[PBEsol (partly with r2SCAN force constants) + T-matrix and Boltzmann transport] alpha-Al2O3 in R-3c, N on O's site, charge +5, N relaxed off the site, like an interstitial beside a vacancy, no free-carrier scattering, 1e20 defects/cm³ (remark: the same calculation in r2SCAN missed its lab check on dopants that give free carriers; the defect's scattering is probably a little low): κL (⊥ c, 300 K) = 23.5 W/(m K), lattice contribution to the thermal conductivity in the c direction at 300 K = 23.4 W/(m K)
[r2SCAN + T-matrix and Boltzmann transport] zinc-blende gallium arsenide in No. 216, Ti replacing Ga (Ti_Ga), charge +1, no free-carrier scattering (remark: this method missed its lab check on dopants that give free carriers; the defect's scattering is probably a little low): lattice contribution to the thermal conductivity at 300 K with 1 × 10¹⁷ defects per cm³ = 42.5 W/(m K), κ_lat(300 K) at a defect concentration of 1×10¹⁸ cm⁻³ = 42.3 W/(m K), phonon thermal conductivity at 300 K and a defect density of 1 × 10¹⁹ cm⁻³ = 39.9 W/(m K), κ_latt(300 K) at a defect concentration of 1×10²⁰ cm⁻³ = 27.9 W/(m K), lattice thermal conductivity κL (300 K, 1e21 defects/cm³) = 11.9 W/(m K)
[PBEsol (partly with r2SCAN force constants) + T-matrix and Boltzmann transport] β-silicon nitride, Sb replacing Si (Sb_Si), charge +1, no free-carrier scattering, 1e20 defects/cm³, averaged over directions (remark: the same calculation in r2SCAN missed its lab check on dopants that give free carriers; the defect's scattering is probably a little low; may not be converged in the phonon mesh; this method makes the pure crystal's conductivity far too high): κph at 300 K for a 20 nm phonon-boundary scattering length = 16.2 W/(m K), κph at 300 K for a 100 nm phonon-boundary scattering length = 27.9 W/(m K), κph at 300 K for a 1000 nm phonon-boundary scattering length = 41.2 W/(m K)
[r2SCAN + T-matrix and Boltzmann transport] wurtzite aluminum nitride in No. 186, K replacing Al (K_Al), charge -2, no free-carrier scattering, 1e20 defects/cm³ (remark: this method missed its lab check on dopants that give free carriers; the defect's scattering is probably a little low): κL (⊥ c, 300 K) = 123 W/(m K), lattice contribution to the thermal conductivity in the c direction at 300 K = 123 W/(m K)
[PBEsol (partly with r2SCAN force constants) + T-matrix and Boltzmann transport] 4H-SiC in P63mc, Mg on C's site, 4H polytype, quasi-cubic (k) C site, charge +2, 2 unpaired electrons, Mg relaxed off the site, no free-carrier scattering, 1e20 defects/cm³, averaged over directions (remark: the same calculation in r2SCAN missed its lab check on dopants that give free carriers; the defect's scattering is probably a little low; leaves out scattering by the defect's spin or reorientation; may not be converged in the phonon mesh; from a small supercell, whose images affect the defect strongly): lattice thermal conductivity at 300 K with defect scattering from force-constant changes only = 140 W/(m K)
[HSE06 (partly with r2SCAN force constants) + T-matrix and Boltzmann transport] zinc-blende boron arsenide, W replacing B (W_B), charge -1, W relaxed off the site, like an interstitial beside a vacancy, no free-carrier scattering (remark: the same calculation in r2SCAN missed its lab check on dopants that give free carriers; rough, as it's largely extrapolated to long waves; rough, as its electronic state depends on the k-points; rough, as it relaxed to another structure than r2SCAN's; that move may be an artifact of one k-point): lattice thermal conductivity κL (300 K, 1e21 defects/cm³) = 24.6 W/(m K)
[r2SCAN + T-matrix and Boltzmann transport] C in Fd-3m, Au on C's site, charge -1, 2 unpaired electrons, no free-carrier scattering, 1e20 defects/cm³ (remark: this method missed its lab check on dopants that give free carriers; leaves out scattering by the defect's spin or reorientation; rough, as its spin state depends on the k-points): κph at 300 K for a 20 nm phonon-boundary scattering length = 58.2 W/(m K), κph at 300 K for a 100 nm phonon-boundary scattering length = 140 W/(m K), κph at 300 K for a 1000 nm phonon-boundary scattering length = 221 W/(m K)
[HSE06 (partly with r2SCAN force constants) + T-matrix and Boltzmann transport] cubic gallium antimonide, In replacing Ga (In_Ga), neutral, 1e20 defects/cm³ (remark: the same calculation in r2SCAN missed its lab check): κph at 300 K for a 20 nm phonon-boundary scattering length = 4.24 W/(m K), κph at 300 K for a 100 nm phonon-boundary scattering length = 9.22 W/(m K), κph at 300 K for a 1000 nm phonon-boundary scattering length = 18.6 W/(m K)